DFT results

AlBP2 (P-4m2) / PBE+D3 / volume 16 Å³ per atom